formula	symmetry	theory	average volume per atom [Å3/atom]
calcium magnesium germanide CaMgGe	Pnma, #62	r2SCAN	23.1
Au2Cu13	P-1	PBEsol	12.2
barium strontium titanium oxide Ba5SrTi4O14	Amm2, #38	HSE06	13.9
intermetallic TaRhNi2	P4/mmm, #123	HSE06	12.8